DFT results

Ba2MgZnN (space group P4/mmm)
functional: HSE
density of states within about 0.4 eV of the Fermi energy: 0.569 states/eV per atom

Sr2Pd2Ga (space group Fdd2)
functional: GAM
density of states within about 0.4 eV of the Fermi energy: 0.517 states/eV per atom

Nb4C3 (space group R-3m)
functional: GGA-PBEsol
density of states within about 0.4 eV of the Fermi energy: 0.350 states/eV per atom

AuF2 (space group Immm)
functional: r2SCAN+D3(BJ)
density of states within about 0.4 eV of the Fermi energy: 0.305 states/eV per atom

AgCu2 (space group Cmcm)
functional: SCAN+rVV10
density of states within about 0.4 eV of the Fermi energy: 0.290 states/eV per atom

PtGaSi (space group P4/nmm)
functional: GGA-PBEsol
density of states within about 0.4 eV of the Fermi energy: 0.327 states/eV per atom

BaPt2BiSb (space group P2_1/m)
functional: r²SCAN
density of states within about 0.4 eV of the Fermi energy: 0.502 states/eV per atom

Ca2LiCdGa6 (space group P-4m2), 1 + 1 superlattice
functional: OFR2
density of states within about 0.4 eV of the Fermi energy: 0.302 states/eV per atom